DFT results

| compound | symmetry | system | functional | Seebeck coefficient (1e+18 cm⁻³ doping, 300 K) [μV K⁻¹] | Seebeck coefficient (1e+19 cm⁻³ doping, 300 K) [μV K⁻¹] | Seebeck coefficient (1e+20 cm⁻³ doping, 300 K) [μV K⁻¹] | Seebeck coefficient (1e+21 cm⁻³ doping, 300 K) [μV K⁻¹] |
|---|---|---|---|---|---|---|---|
| MgBe2N2 | P-3m1 | conduction-band electrons | r2SCAN+SOC | -578 | -380 | -187 | -46 |